{"compound": "(11-20)-oriented Sc4PdAgZn2 surface", "space_group": "R-3m", "system": "Sc4PdAgZn2-terminated, with Sc4PdAgZn2 beneath", "method": "DFT-r2SCAN", "outward relaxation of surface Sc atoms relative to the slab center [Å]": 0.03, "outward relaxation of surface Zn atoms relative to the slab center [Å]": -0.03, "outward relaxation of surface Ag atoms relative to the slab center [Å]": -0.14, "outward relaxation of surface Pd atoms relative to the slab center [Å]": -0.38}
{"compound": "(001)-oriented SrP7 surface", "space_group": "P2_1/c", "system": "P-terminated, with Sr beneath, from the bulk band edges", "method": "DFT-r2SCAN", "VBM depth below vacuum [eV]": 4.52}
{"compound": "KAuS5", "space_group": "Ibam", "system": "sulfur-site vacancy (V(S)), Wyckoff position 16k (0.21, 0.18, 0.11)", "method": "r²SCAN with HSE06 band edges", "remark": "further charges may be stable; From another starting structure this defect rearranged the whole cell, so a lower form exists, its energies are upper limits, and its levels may be wrong", "number of unpaired spins in charge state +1": 1, "number of unpaired spins in charge state 0": 0.00}
{"compound": "(110)-oriented CuPdRhS4 surface", "space_group": "Imma", "system": "terminated by half a plane of Cu, with PdRhS4 beneath", "method": "DFT-r2SCAN", "work function φ [eV]": 5.35}